crystal; symmetry; experimental value; theory; result
Na5PrW4O16; P2/m; -; DFT-r2SCAN; "mass density 5.55 g/cm³; energy relative to competing phases 56 meV/atom"
CaSn2N2; P-3m1; -; DFT-PBEsol; mass density 5.91 g/cm³
Na2Sn2O3; C2; -; DFT-r2SCAN; "mass density 4.48 g/cm³; energy relative to competing phases 114 meV/atom; cohesion energy 3.99 eV per atom"
TmPtOS2Cl; P-3m1; -; r²SCAN+rVV10; "mass density 7.12 g/cm³; energy relative to competing phases 16 meV/atom"
CaAlTaO5; C2/c; -; DFT-r2SCAN; "mass density 5.41 g/cm³; energy relative to competing phases 6 meV/atom; cohesion energy 6.80 eV per atom"
NaAgBr2; P4/mmm; -; DFT-r2SCAN; "mass density 4.82 g/cm³; energy relative to competing phases 4 meV/atom"
Tl3VSe4; I-43m; -; r²SCAN+rVV10; "mass density 7.05 g/cm³; energy relative to competing phases -48 meV/atom; cohesion energy 3.48 eV per atom"
ScAsTe; P4/nmm; -; r²SCAN+rVV10; "mass density 6.22 g/cm³; energy relative to competing phases 40 meV/atom; cohesion energy 4.38 eV per atom; total DOS at the Fermi energy 0.31 per eV per atom"
tetragonal TiSnO3; P4mm; -; r²SCAN+rVV10; "mass density 5.52 g/cm³; energy relative to competing phases 90 meV/atom; cohesion energy 5.91 eV per atom"
Si2N3H; Cmc21; -; DFT-r2SCAN; "mass density 2.74 g/cm³; energy relative to competing phases -20 meV/atom; cohesion energy 5.43 eV per atom"
K2B2TeO6; R-3m; -; DFT-r2SCAN; "mass density 3.66 g/cm³; cohesion energy 5.02 eV per atom"
Ho(IO3)3; P21/c; Ho(IO3)3 (phase not stated): density 5.92 g/cm³ (calculated X-ray density); r²SCAN+D4; mass density 5.16 g/cm³
alpha-Ga4GeO8; C2/m; -; DFT-r2SCAN; "mass density 5.65 g/cm³; energy relative to competing phases 1 meV/atom; cohesion energy 4.94 eV per atom"
MnAgSb; P4/nmm; -; DFT-r2SCAN; "mass density 6.90 g/cm³; cohesion energy 2.94 eV per atom"
BaRuIrAs2; I-4m2; -; r²SCAN+rVV10; "mass density 9.07 g/cm³; energy relative to competing phases -32 meV/atom; cohesion energy 5.34 eV per atom; total DOS at the Fermi energy 0.43 per eV per atom"
tetragonal BaO2; I4/mmm; density 5.43 g/cm³ (tetragonal); DFT-r2SCAN; "mass density 5.65 g/cm³; energy relative to competing phases -208 meV/atom; cohesion energy 4.66 eV per atom"